Task: estimate the r²SCAN+rVV10 result for the band of the O-H stretch of weakly hydrogen-bonded OH bonded to Si (the higher in wavenumber of 2 such; 2 modes per cell) at the reacting site after the step O-H* + HfCl4 → O-HfCl3* + HCl on low-cristobalite SiO2(101) (single-silanol coverage: 4.9 nm⁻²) (cell area 1.6 nm²) (remark: the product may have lower forms).
Answer: mean internuclear distance r of the bonds taking part in the stretch 0.963 Å, longitudinal interatomic force constant (Cartesian IFC) of the bond 49.1 eV/Å² and hydrogen-bond length from H to Cl or O 2.54 Å